Calculated properties

According to HSE06 (partly with r2SCAN force constants) + T-matrix and Boltzmann transport, Ta on C's site in 3C-SiC [F-43m] (charge +1, Ta relaxed off the site, no free-carrier scattering, 1e20 defects/cm³) (remark: the same calculation in r2SCAN missed its lab check on dopants that give free carriers; from a small supercell, whose images affect the defect strongly) has an average inverse relaxation time for phonon-defect scattering at 2 THz (mass term only) of 3.8 ns⁻¹, an average inverse relaxation time for phonon-defect scattering at 3 THz (mass term only) of 47 ns⁻¹, an average inverse relaxation time for phonon-defect scattering at 4 THz (mass term only) of 670 ns⁻¹, an average inverse relaxation time for phonon-defect scattering at 6 THz (mass term only) of 150 ns⁻¹, an average inverse relaxation time for phonon-defect scattering at 8 THz (mass term only) of 68 ns⁻¹ and an average inverse relaxation time for phonon-defect scattering at 12 THz (mass term only) of 78 ns⁻¹.